Computed values

TASK run on interstitial hydrogen close to the interface of o-Hf0.5Zr0.5O2(100) with amorphous Al2O3, 6.5 Å inside o-Hf0.5Zr0.5O2 from interface #1, 1 O neighbours at charge +1, 1 Hf and 1 Zr neighbours at charge -1 (remark: one site in one model; its depth differs with its charge; the same calculation in HSE06 missed its lab check) finished: CTL (+1/-1) relative to the o-Hf0.5Zr0.5O2 VBM = 3.53 eV